{"formula": "corundum (Al2O3)", "case": "complex of an oxygen interstitial and an yttrium-on-aluminum substitution, charge -1, spin 1/2, about C1 symmetry, nucleus: Al with 7 O at 1.85 to 2.13 Å, 2.0 Å from the atom with the most spin", "xc": "HSE06", "remark": "this charge is never the stable one; the isotropic part lacks core polarization", "principal ²⁷Al hyperfine value (smallest in size) [MHz]": -26.8, "principal ²⁷Al hyperfine value (middle in size) [MHz]": -28.1, "principal ²⁷Al hyperfine value (largest in size) [MHz]": -29.9}
{"formula": "AlN", "case": "osmium-on-aluminum substitution, charge 0, spin 1/2, about Cs symmetry, nucleus: Al with 4 N at 1.88 to 1.91 Å, 3.25 Å from the atom with the most spin", "xc": "HSE06", "remark": "the isotropic part lacks core polarization", "principal ²⁷Al hyperfine value (smallest in size) [MHz]": 10.3, "principal ²⁷Al hyperfine value (middle in size) [MHz]": 10.7, "principal ²⁷Al hyperfine value (largest in size) [MHz]": 12.6}